Simulation summary

silver(I) metaphosphate [#14] by r2SCAN shifted to the HSE06 gap → refractive index n (λ → ∞) 1.74, high-frequency dielectric constant ε_∞ 3.04, refractive index n (λ = 589 nm) 1.76, optical anisotropy Δn in the long-wavelength limit 0.055, refractive-index anisotropy at 589 nm 0.059, V_d 50
Sn₃SeS₂ [#71] by r2SCAN+rVV10 → ⟨q_Bader⟩(Sn) 1.00 e, ⟨q_Bader⟩(Se) -0.92 e, ⟨q_Bader⟩(S) -1.05 e
Gd₄Zn₃Si₅ [#25] by r²SCAN → calculated band gap E_g 0.00 eV
Zr₅Rh [#65] by r²SCAN → G 37.7 GPa, Young's modulus 101 GPa, Poisson's ratio ν 0.34, crystallographic density D_x 7.28 g/cm³, B 104 GPa, elastic anisotropy index Aᵁ 0.61
LuHSe [P-6m2] by r2SCAN shifted to the HSE06 gap → refractive index n (λ → ∞) 2.79, high-frequency dielectric constant ε_∞ 7.76, refractive index n (λ = 589 nm) 2.98, optical anisotropy Δn in the long-wavelength limit 0.038, refractive-index anisotropy at 589 nm 0.010, direct absorption onset at α = 1 μm⁻¹ 2.72 eV
TaCuSi2 [P4/nmm] by r²SCAN → Ta 5d projected DOS at the Fermi level (states/eV per Ta atom) 0.45, Cu 3d projected DOS at the Fermi level (states/eV per Cu atom) 0.033, Si 3p projected DOS at the Fermi level (states/eV per Si atom) 0.057
K3Ce3MnS8 [R-3m] by HSE → calculated smallest direct band-gap energy E_g,dir 1.01 eV
ordered Mg₀.₄Zn₀.₆ [#64] by r²SCAN → V/N 17.5 Å³ per atom
Fe₂Co₅SiB₂ [#127] by r²SCAN → net spin moment 1.10 μB per atom
Zr4FeZn [P4/mcc] by r²SCAN → ⟨V_Bader⟩(Zr) 19.3 Å³, ⟨V_Bader⟩(Fe) 19.8 Å³, ⟨V_Bader⟩(Zn) 20.7 Å³
C₂H₈Cl₂MnN₄O₂ [#45] by r2SCAN+rVV10 → calculated V(∂E_g^dir/∂V) 2.34 eV, relative change in magnetic moment per unit volumetric strain, (dM/M)/(dV/V) 0.03, B 20.6 GPa
LiMgAsO₄ [#63] by HSE → calculated band gap E_g 5.45 eV
Mn₂Ti₂O₅Br₂ [#139] by r2SCAN+U+rVV10 → hole eff. mass (ab plane) 1.7 m₀
RbCd3(CO3)4 [R32] by r²SCAN → V/N 13.0 Å³ per atom
HfNbMoIr [#216] by r²SCAN → imaginary part of the interband dielectric function at 3 eV 27, imaginary part of the interband dielectric function at 5 eV 13
ZrPdCu₂ [#63] by r²SCAN → absorption cross section per particle volume (C_abs/V) for a small sphere immersed in water, 400 to 700 nm 12 μm²/μm³, absorption cross section per particle volume (C_abs/V) for a small sphere immersed in water, 700 to 1350 nm 4.3 μm²/μm³